At the DFT (r2SCAN) level, Zr₃P (space group Pnma) shows an enthalpy of formation of -0.93 eV/atom. At the r2SCAN0 level, Na₃AlF₆ (space group Fm3̄m) shows an enthalpy of formation of -3.42 eV/atom. In experiments on Na3AlF6 (cryolite, P21/c), the formation enthalpy is -3.404 eV/atom (298 K). According to PBEsol+DMFT at 1200 K with a fixed double counting, TiFe₃Co₈Al₄ (space group Pm3̄m) (double counting: fixed, kelvin: 1200) has a magnetic-ion contribution to the states at the poorer edge of the DMFT gap (0 if there is no gap or a wide band sets it) of 0.0 %. At the r2SCAN+rVV10 level, TlS (space group Cmce) shows a calculated E_gap of 0.62 eV. Experimentally, TlS (I4/mcm) has a band gap of 0.9 eV.